{"formula": "CaPdPtGe2", "sg": "I-4m2", "xc": "hybrid DFT (HSE06)", "density of electronic states g(E) within roughly 0.2 eV on either side of the Fermi level [states/eV per atom]": 0.422}
{"formula": "FeMn3Hf2", "sg": "R-3m", "case": "uniaxially strained by +1% along [0001]", "xc": "hybrid DFT (HSE06)", "density of electronic states g(E) within roughly 0.2 eV on either side of the Fermi level [states/eV per atom]": 0.321, "near-EF spin polarization [%]": 54.35, "highest spin moment of any atom [Bohr magnetons]": 3.834}
{"formula": "SnRh", "sg": "P63/mmc", "xc": "DFT-LDA", "density of electronic states g(E) within roughly 0.2 eV on either side of the Fermi level [states/eV per atom]": 0.363, "mean Fermi velocity ⟨vF⟩ [10⁵ m/s]": 7.958}
{"formula": "α-ThSi2-type lanthanum disilicide", "xc": "WC", "density of electronic states g(E) within roughly 0.2 eV on either side of the Fermi level [states/eV per atom]": 0.472}